Calculated properties

hydroxylated α-cristobalite SiO2(101) (single silanols, 4.9 OH/nm²), band of the antisymmetric C-H stretch of CH3 bonded to C (2 modes per cell) at the reacting site after the step O-H* + Ru(EtCp)(dmpd) → O-Ru(EtCp)* + Hdmpd (dmpd = 2,4-dimethylpentadienyl), 1.6 nm² cell | r2SCAN+rVV10 (remark: not checked against measurements; the product may have lower forms) | I_IR per cell (E ⊥ surface): 3.3 km/mol
H/Si(001)-(2×1) (fully covered apart from the reacting sites), band of the antisymmetric Ge-Si stretch of Si bonded to two Cl and two Ge (one mode per cell) at the reacting site after the step SiCl2(g) → SiCl2* (at the two atoms of one dimer (bare Ge and bare Ge)), 2.4 nm² cell | PBEsol (remark: not checked against measurements; the product may have lower forms) | I_IR per cell (E ⊥ surface): 0.0 km/mol